First-principles data

| Formula | System | Functional | Remark | Result |
|---|---|---|---|---|
| InP(110) (clean surface) | Cl atom (in Cl5Si2; bonded to Si; one of 5 alike) of reacted Si2Cl6 (split into Cl5Si2 (on P) and Cl (on In)), coverage 0.68 per nm² | r2SCAN on r2SCAN+rVV10 geometries | other products may be lower | ground-state Bader charge of Cl -0.74 e; QTAIM charge of Cl in the presence of the core hole, including the hole's charge -0.01 e; number of electrons gained by the adsorbate on core-hole formation from Bader analysis, which overestimates the charge transfer 0.34; full span of initial-state Cl 2p3/2 XPS shifts within the set of like atoms (highest − lowest) 0.51 eV |
| hydroxylated hexagonal La2O3(0001) (10.0 OH/nm²) | Cl atom (in AlCl2; bonded to Al; accepting an H bond from O; one of 2 alike) of the adsorbed product of the step O-H* + AlCl3 → O-AlCl2* + HCl, coverage 0.83 per nm² | r2SCAN on r2SCAN+rVV10 geometries | one of several forms of this termination; the surface is metastable, as it has a lower form; the product may have lower forms; a little less sure, as it converged slowly | QTAIM charge of Cl in the presence of the core hole, including the hole's charge 0.01 e; number of electrons gained by the adsorbate on core-hole formation from Bader analysis, which overestimates the charge transfer 0.14 |
| α-cristobalite SiO2(101) slab carrying 4.9 OCH3 per nm² of surface | Cl atom (bonded to C of the surface) of reacted BCl3 (split into BCl2 (on O) and CH3Cl (with CH3 from the slab, with no bond to the surface)), coverage 0.61 per nm² | r2SCAN on r2SCAN+rVV10 geometries | other products may be lower | ground-state Bader charge of Cl -0.30 e; QTAIM charge of Cl in the presence of the core hole, including the hole's charge 0.26 e; number of electrons gained by the adsorbate on core-hole formation from Bader analysis, which overestimates the charge transfer 0.43 |
| bare Co(0001) | Cl atom (bonded to Ta, and to 2 Co of the surface; one of 2 alike) of intact adsorbed TaCl5, coverage 1.19 per nm² | r2SCAN on r2SCAN+rVV10 geometries | - | ground-state Bader charge of Cl -0.58 e; QTAIM charge of Cl in the presence of the core hole, including the hole's charge -0.06 e; number of electrons gained by the adsorbate on core-hole formation from Bader analysis, which overestimates the charge transfer 0.66 |
| clean monoclinic ZrO2(-111) slab | Cl atom (in Cl3Ti; bonded to Ti) of the adsorbed product of the step TiCl3* → TiCl2* + Cl* (earlier: TiCl4 dissociates at its bond to Cl), coverage 0.75 per nm² | r2SCAN on r2SCAN+rVV10 geometries | the product may have lower forms | ground-state Bader charge of Cl -0.57 e; QTAIM charge of Cl in the presence of the core hole, including the hole's charge 0.10 e; number of electrons gained by the adsorbate on core-hole formation from Bader analysis, which overestimates the charge transfer 0.34 |
| added chlorine atom in amorphous Ru80P20 | in one cell, at the highest saddle of the easiest endless path, with nearby atoms Ru 2.20, Ru 2.24, Ru 2.24, Ru 2.27, Ru 2.29, Ru 2.74 Å away | r2SCAN | a learned potential made the glass | q_Bader(Cl) -0.58 e; estimated chlorine partial volume v_Cl 19.2 Å3; max. host atom displacement (Ru moves most) 0.67 angstrom |
| p(2×1)-O/Mo(110) (0.5 ML, threefold hollow) | Cl atom (bonded to Mo; one of 3 alike) of intact adsorbed MoOCl4, coverage 0.89 per nm² | r2SCAN on r2SCAN+rVV10 geometries | partly dissociated, with a bond stretched by over 18%; at best metastable, as a reacted form is lower | ground-state Bader charge of Cl -0.45 e; QTAIM charge of Cl in the presence of the core hole, including the hole's charge 0.06 e; number of electrons gained by the adsorbate on core-hole formation from Bader analysis, which overestimates the charge transfer 0.83; full span of initial-state Cl 2p3/2 XPS shifts within the set of like atoms (highest − lowest) 0.13 eV |
| bare β-Si3N4(10-10) | Cl atom (bonded to Si, and to Si of the surface) of intact adsorbed SiMe3Cl, coverage 0.76 per nm² | r2SCAN on r2SCAN+rVV10 geometries | at best metastable, as a reacted form is lower | ground-state Bader charge of Cl -0.77 e; QTAIM charge of Cl in the presence of the core hole, including the hole's charge -0.05 e; number of electrons gained by the adsorbate on core-hole formation from Bader analysis, which overestimates the charge transfer 0.16 |